First-principles data

With r²SCAN, we obtain for La6Mg2CoIr (I4/m) a bulk elastic modulus of 41 GPa.
With r²SCAN, we obtain for Al₃Ir₄Hf (P4/mmm) a bulk elastic modulus of 241 GPa.
With r²SCAN, we obtain for La3MgC (C2/m) a bulk elastic modulus of 36 GPa.
With r²SCAN+rVV10, we obtain for YLaTe₃ (Cmcm) a bulk elastic modulus of 53 GPa.
With r²SCAN+rVV10, we obtain for SrB₂Se₆ (Cmc2₁) a bulk elastic modulus of 28 GPa.
Calculations on Pr3OsO7 (Cmcm) with r²SCAN yield a bulk elastic modulus of 136 GPa.
With r²SCAN+rVV10, we obtain for InScBa₂S₅ (Cmc2₁) a bulk elastic modulus of 48 GPa.
With r²SCAN, we obtain for InPtLi₂ (F-43m) a bulk elastic modulus of 81 GPa.
With r²SCAN, we obtain for Fe₂TmB₂ (I4/mmm) a bulk elastic modulus of 186 GPa.
Calculations on Ga₂PdMgCa (Imm2) with r²SCAN yield a bulk elastic modulus of 66 GPa.
With r²SCAN, we obtain for tetragonal Fe3B (I-4) a bulk elastic modulus of 190 GPa.
Calculations on IrRu₃Y₂ (P6₃/mmc) with r²SCAN yield a bulk elastic modulus of 188 GPa.
Calculations on ZnAu₂Ti (Fm-3m) with r²SCAN yield a bulk elastic modulus of 152 GPa.
With r²SCAN, we obtain for TaZrP (Pnma) a bulk elastic modulus of 190 GPa.
Calculations on Pd₇YTe₂ (I4/mmm) with r²SCAN yield a bulk elastic modulus of 122 GPa.
Calculations on Ir4Zn2GaGe (P4/mmm) with r²SCAN yield a bulk elastic modulus of 247 GPa.
With r²SCAN, we obtain for ZnGd₂O₄ (C2/m) a bulk elastic modulus of 125 GPa.
With r²SCAN, we obtain for Ti3Ru4Ga (Pmmm) a bulk elastic modulus of 231 GPa.
With r²SCAN, we obtain for FeMgSc₂C (P4/mmm) a bulk elastic modulus of 96 GPa.
With r²SCAN, we obtain for Al₂NiLa₈ (C2/m) a bulk elastic modulus of 42 GPa.
With r²SCAN, we obtain for ZnCa₃O₄ (P4/mmm) a bulk elastic modulus of 123 GPa.
Calculations on Rh₉CrV₂ (P4/mmm) with r²SCAN yield a bulk elastic modulus of 260 GPa.
Calculations on NbTaTi (P3m1) with r²SCAN yield a bulk elastic modulus of 153 GPa.
Calculations on NiBi₂GeO₆ (R3) with r²SCAN+U yield a bulk elastic modulus of 121 GPa.
Calculations on AlHfPd₂ (P6₃/mmc) with r²SCAN yield a bulk elastic modulus of 166 GPa.
With r²SCAN, we obtain for Cu₃Ni₂Ti₃ (P-62m) a bulk elastic modulus of 152 GPa.
With r²SCAN, we obtain for Ta₂Eu₄Na₂K₂O₁₃ (C2/c) a bulk elastic modulus of 90 GPa.
Calculations on CuSi (Immm) with r²SCAN yield a bulk elastic modulus of 125 GPa.
Calculations on Sc3PtAl3Sn2 (P-62m) with r²SCAN yield a bulk elastic modulus of 96 GPa.
Calculations on Al₄PdY (Cmcm) with r²SCAN yield a bulk elastic modulus of 98 GPa.
With r²SCAN, we obtain for ZnAg₂Y (Cmcm) a bulk elastic modulus of 77 GPa.
Calculations on Mg₃SiO₄F₂ (Pnma) with r²SCAN yield a bulk elastic modulus of 122 GPa.